## Pm<sub>2</sub>S<sub>3</sub> (promethium sesquisulfide) (#167)
DFT (r2SCAN) results
remark: 4f moments left out
net magnetization: 0.00 μB/atom